Simulation summary

CCSD(T)//PBE0-D3(BJ) gives the gas-phase reaction MoBr5 + NH3 → MoBr4(NH2) + HBr (remark: not checked against measurements) a ΔrH(298 K) of -3.4 kJ/mol.

CCSD(T)//PBE0-D3(BJ) predicts that the gas-phase reaction GeCl3(OEt) → GeCl3(OH) + C2H4 (remark: not checked against measurements) has a ΔrH(298 K) of 59.0 kJ/mol.

CCSD(T)//PBE0-D3(BJ) gives the gas-phase reaction GeH3(OEt) → GeH3(OH) + C2H4 (remark: not checked against measurements) a ΔrH(298 K) of 54.2 kJ/mol.

r2SCAN+rVV10//PBE0-D3(BJ) gives the gas-phase reaction SiCl3N(CH3)2 → SiCl3N(CH2)(CH3) + H (remark: not checked against measurements) a heat of reaction, ΔH, at 298 K of 371.8 kJ/mol.

rev-vdW-DF2//PBE0-D3(BJ) predicts that the gas-phase reaction Ir(acac)(cod) → Ir(cod) + acac (acac: acetylacetonate, cod: 1,5-cyclooctadiene) (remark: not checked against measurements) has a heat of reaction, ΔH, at 298 K of 478.1 kJ/mol.

rev-vdW-DF2//PBE0-D3(BJ) gives the gas-phase reaction BH2OC(CF3)(CHC(CF3)(O)) → BOC(CF3)(CHC(CF3)(O)) + H2 (remark: not checked against measurements) a heat of reaction, ΔH, at 298 K of 203.2 kJ/mol.

PBE0-D3(BJ) gives the gas-phase reaction RuF5 → RuF4 + F (remark: not checked against measurements) a heat of reaction, ΔH, at 298 K of 248.7 kJ/mol and an entropy change on reaction at a temperature of 298 K and a pressure of 1 bar of 142 J/(mol K).

CCSD(T)//ωB97X-D3(BJ) predicts that SiCl(CH3)3 + HI → SiI(CH3)3 + HCl (gas-phase protonolysis) has a reaction enthalpy ΔH_r (298 K) of 12.6 kJ/mol.

r2SCAN-D4//PBE0-D3(BJ) predicts that the gas-phase reaction V(iBu)4 → VH(iBu)3 + Me2C=CH2 (remark: not checked against measurements) has a ΔrH(298 K) of 106.7 kJ/mol.

ωB97M(2)//PBE0-D3(BJ) gives the gas-phase reaction AlH2F → AlF + H2 (remark: not checked against measurements) a heat of reaction, ΔH, at 298 K of 54.1 kJ/mol.

r2SCAN-D4//PBE0-D3(BJ) gives the gas-phase reaction SnCl3(O2CH) → SnHCl3 + CO2 (remark: not checked against measurements) a ΔrH(298 K) of 20.4 kJ/mol.

ωB97M-V//PBE0-D3(BJ) predicts that the gas-phase reaction Zr(OiPr)4 → Zr(OH)(OiPr)3 + propene (remark: not checked against measurements; a structure keeps a stray imaginary mode) has a ΔrH(298 K) of 67.3 kJ/mol, a Δ_rG (298 K, 1 bar) of 11 kJ/mol, a Δ_rG (500 K, 1 bar) of -28 kJ/mol and a Δ_rG (700 K, 1 bar) of -68 kJ/mol.

CCSD(T)//PBE0-D3(BJ) gives the gas-phase reaction Ta(OEt)5 + SiH4 → TaH(OEt)4 + SiH3(OEt) (remark: not checked against measurements) a ΔrH(298 K) of 55.4 kJ/mol.

CCSD(T)//PBE0-D3(BJ) predicts that the gas-phase reaction AlMe2(NHEt) → AlMe2(NH2) + C2H4 (remark: not checked against measurements) has a ΔrH(298 K) of 58.4 kJ/mol.

ωB97M(2)//PBE0-D3(BJ) gives the gas-phase reaction SnCl4 + H2S → SnCl3(SH) + HCl (remark: not checked against measurements) a ΔrH(298 K) of 16.8 kJ/mol.

r2SCAN-D4//ωB97X-D3(BJ) gives the gas-phase abstraction WH2Cp2 + H → WHCp2 + H2 (remark: the same calculation in ωB97M-V missed its lab check on transition metals' reaction enthalpies; strong spin-orbit coupling is left out) a reaction enthalpy ΔH_r (298 K) of -127.8 kJ/mol.

ωB97M-V//PBE0-D3(BJ) gives the gas-phase reaction cyclo[C(CCH)CHCHCHCHCH] → cyclo[C(CCH)CHCHCCHCH] + H (remark: not checked against measurements) a heat of reaction, ΔH, at 298 K of 475.6 kJ/mol.

ωB97M(2)//PBE0-D3(BJ) predicts that the gas-phase reaction Sr(OtBu)2 → Sr(OH)(OtBu) + Me2C=CH2 (remark: not checked against measurements) has a ΔrH(298 K) of 66.2 kJ/mol.

optB88-vdW//PBE0-D3(BJ) gives the gas-phase reaction HCN → CN + H a heat of reaction, ΔH, at 298 K of 522.9 kJ/mol.

rev-vdW-DF2//PBE0-D3(BJ) gives the gas-phase reaction ScCp2Cl → ScCp2 + Cl (remark: not checked against measurements) a heat of reaction, ΔH, at 298 K of 483.9 kJ/mol.

PBE0-D3(BJ)//ωB97X-D3(BJ) gives the gas-phase insertion HfF4 + SiH2 → Hf(SiH2F)F3 (remark: the same calculation in ωB97M-V missed its lab check on transition metals' reaction enthalpies) a reaction enthalpy ΔH_r (298 K) of -134.1 kJ/mol.

PBE0-D3(BJ) gives the gas-phase reaction SiBr3CH3 → SiBr2CH3 + Br (remark: not checked against measurements) a heat of reaction, ΔH, at 298 K of 374.8 kJ/mol and an entropy change on reaction at a temperature of 298 K and a pressure of 1 bar of 150 J/(mol K).

r2SCAN+rVV10//PBE0-D3(BJ) predicts that the gas-phase reaction Mo(CH2CHCH2)4 → MoH(CH2CHCH2)3 + CH2CCH2 (remark: not checked against measurements) has a heat of reaction, ΔH, at 298 K of 200.0 kJ/mol.

PW6B95-D3(BJ)//ωB97X-D3(BJ) gives the gas-phase reaction HfCl4 + cyclo[NHSiH2NHSiH2] → Hf(cyclo[NSiH2NHSiH2])Cl3 + HCl (second reactant: a molecular model of a silazane ring of two Si; surface modeled: silicon nitride) (remark: not checked against measurements; a structure keeps a stray imaginary mode) a reaction enthalpy ΔH_r (298 K) of 45.8 kJ/mol.